Simulation summary

Hf2TaS5Te [Cm] was studied in HSE06+D3(BJ), where its calculated band-gap energy equals 0.00 eV. CoNi2Cu2 [Imm2] was studied in PBEsol+DMFT, where its calculated band-gap energy equals 0.00 eV. Within HSE06, ilmenite-type ZnGeO3 [R-3] is found to have a calculated band-gap energy of 4.36 eV. Pb4SnSe2Te3 [R-3m] was studied in GW (G0W0@r2SCAN), where its calculated band-gap energy equals 0.66 eV.